[DFT-PBEsol] Pb2WO5 [C2/c]: ⟨dNN⟩ (Pb site, 6-fold coordination) = 2.513 angstrom
[DFT-PBEsol] Sr4SnPbO8 [C2/m]: ⟨dNN⟩ (Pb site, 6-fold coordination) = 2.157 angstrom
[DFT-r2SCAN] ordered MgPb2Te0.5S0.5Se2 [C2/m]: ⟨dNN⟩ (Pb site, 6-fold coordination) = 3.078 angstrom
[DFT-PBEsol] Pb3Ge3S2Se2Te2 [Cm]: ⟨dNN⟩ (Pb site, 6-fold coordination) = 3.043 angstrom